First-principles data

Compound & Case & Functional & Remark & Result \\
\hline
a-In–Ga–Zn–O with cation ratio In:Ga:Zn = 2:1:3 & Zn atom (bonded to 4 O; 3.26 Å from the defect) at an O vacancy holding one H (charge -1; as H on metal; the missing O was bonded to 2 In and 2 Zn; nearest metals In at 1.4 Å, In at 2.3 Å, Zn at 2.4 Å, Zn at 3.1 Å and Zn at 3.1 Å) & HSE06 on r2SCAN geometries & such values missed their lab check; a learned potential made the glass; it may ionize in a larger cell; metals trap two of the electrons, and in HSE06 such forms are almost never as stable as charge +1 & quadrupole coupling C_Q of ⁶⁷Zn 31.8 MHz \\
a-InZnO (In:Zn = 1:2) & Zn atom (bonded to 4 O at 1.93 to 2.03 Å), sample 6, generated by quenching, no defect introduced & DFT-r2SCAN & such values missed their lab check; a learned potential made the glass & quadrupole coupling C_Q of ⁶⁷Zn 17.4 MHz; field-gradient asymmetry η 0.84 \\